compound, space group, system, theory, remark, total magnetic moment per atom [μB/atom]
cubic HfFe5, F-43m, uniaxial [110] strain of +1.2%, r2SCAN meta-GGA, -, 2.0
ZrTiVS6, P3m1, on the lattice of ZrTiSnS6, DFT-LDA, -, 0.1
tetragonal FeCd2Ag, P4/mmm, "(001) in-plane biaxial strain of +3%, no out-of-plane cell relaxation", DFT-LDA, -, 0.6
L12 Ni3In, -, -, AM05, -, 0.2
hexagonal RuAg3, P-6m2, -, BEEF-vdW, doubtful, 0.3
Mn3FeAl4, P4/mmm, -1.5% biaxial strain in the (110) plane, DFT-LDA, -, 0.7
trigonal VInSbF6, P3, (0001) plane strained biaxially by +2%, HSE12s, -, 0.3
cubic NbRhCo4, F-43m, -, DFT (PBEsol), -, 0.9